DFT results

When the 96 O atoms in amorphous InGaZnO_x (In/Ga/Zn molar ratio 5/1/3) (defect-free quenched configuration #2) is calculated with r2SCAN with semicore states (remark: such values missed their lab check; a learned potential made the glass), the site-averaged absolute value of C_Q for ¹⁷O (all O sites) is 3.10 MHz, the magnitude of the ¹⁷O quadrupole coupling constant C_Q averaged over the 31 atoms with 3 metal nearest neighbors is 4.56 MHz, the magnitude of the ¹⁷O quadrupole coupling constant C_Q averaged over the 61 atoms with 4 metal nearest neighbors is 2.45 MHz and the magnitude of the ¹⁷O quadrupole coupling constant C_Q averaged over the 4 atoms with 5 metal nearest neighbors is 1.75 MHz.

We ran detailed balance with unit sticking on r2SCAN+rVV10//rev-vdW-DF2 on Ir(111) with adsorbed (CH3)3CNH2 (remark: the same calculation in rev-vdW-DF2 missed its lab check on binding energies) and found that its common logarithm of the desorption rate coefficient k_des in s⁻¹ at 200 °C is -1.1, its common logarithm of the desorption rate coefficient k_des in s⁻¹ at 300 °C is 2.1 and its common logarithm of the desorption rate coefficient k_des in s⁻¹ at 400 °C is 4.4.

When the reaction Co(OCH3)2* → Co vacancy + Co(OCH3)2(g) at a top Co atom (originally bonded to 5 Cl) on CoCl2(10-14) (1.49 nm² cell) is calculated with HSE06-D3(BJ)//r2SCAN+rVV10 (remark: not checked against measurements), the ΔE_des of the etch product is 3.64 eV.

When layered hexagonal (held flat) GaN with Zn on 12.5% of the cation sites and Si on 12.5% of the cation sites (stress-free, one quasi-random Ga36Zn6Si6N48 cell) is calculated with DFT (PBEsol) (remark: not checked against measurements), the lattice constant a is 3.292 angstrom and the c-axis lattice parameter is 4.650 angstrom.

When gaseous [VBr4]2 is calculated with ωB97M-V//PBE0-D3(BJ) (remark: a ground state's spin is unsure), the ground-state 2S+1 is 3.

We ran r2SCAN+rVV10 on one Ne atom on free-standing monolayer h-BN with a six-atom hole (one ring) whose 6 rim atoms each carry one H (at the transition state for passing through) and found that its theoretical gap between the highest occupied and lowest unoccupied states at Γ for a sheet supercell of 72 atoms is 5.00 eV.

We ran r2SCAN-D4//ωB97X-D3(BJ) on the gas-phase electron-impact dissociative ionization NO + e⁻ → N⁺ + O + 2e⁻ (remark: not checked against measurements) and found that its thermodynamic threshold (T = 0 K) is 21.26 eV.

When a vacancy of C in 4H-SiC (P63mc) (4H polytype, charge +1, spin 1/2, on the quasi-cubic site of C, about Cs symmetry, nucleus: Si with 3 C at 1.86 to 1.90 Å, 3.24 Å from the atom with the most spin, mean of 2 alike) is calculated with DD-PBE0 on HSE06 geometries (remark: the isotropic part lacks core polarization), the isotropic hyperfine constant a(²⁹Si) is -118 MHz and the A_dip(²⁹Si) (A∥ = A_iso + 2A_dip) is -15.5 MHz.

We ran r2SCAN meta-GGA on a Zn atom (bonded to 5 O at 1.99 to 2.47 Å) in amorphous InGaZnO_x (In/Ga/Zn molar ratio 2/1/1) (defect-free quenched configuration #6) (remark: such values missed their lab check; a learned potential made the glass) and found that its C_Q (e²qQ/h) of ⁶⁷Zn is -7.0 MHz and its asymmetry parameter of the nuclear quadrupole interaction is 0.73.

When cleavage fracture along a (100) sheet of H_i defects in cubic Mo (Im-3m) (2 H per primitive in-plane unit cell (planar density 20.14 × 10¹⁴ cm⁻²), electrically neutral cell, fracture plane between layers originally 1.58 Å apart) is calculated with r2SCAN meta-GGA (remark: r2SCAN probably overstates the clean faces' magnetism), the decohesion energy for complete rigid separation is 4.032 J/m^2.

We ran r2SCAN+rVV10 on zinc blende GaN with Sr on 16.7% of the cation sites and Zr on 16.7% of the cation sites (stress-free, one quasi-random Ga32Sr8Zr8N48 cell) and found that its effective coordination number of gallium is 3.9, its mean bond length at Ga sites is 1.968 angstrom, its effective coordination number of zirconium is 4.0, its mean bond length at Zr sites is 2.081 angstrom, its effective coordination number of strontium is 4.0 and its mean bond length at Sr sites is 2.431 angstrom.

We ran LC-ωPBE-D3(BJ)/SMD//B3LYP-D4 on aqueous-phase scission of the silicon–nitrogen bond in Si(NH2)3-NHCH3 (a molecular model for SiCN) by H3PO4 (1 M etchant, 3 more waters treated explicitly, associative channel) (remark: this method missed its lab check; probably overstates the barrier, as another protonated group would leave first; ωB97M-V's Si-N barriers are far below those from measured etch rates) and found that its ΔG‡ at 25 °C (maximum rise in G from the reactants or any prior minimum) is 47.4 kJ mol⁻¹ and its per-bond log10 TST rate (rate in s⁻¹) for 1 M etchant at T = 25 °C is 4.5.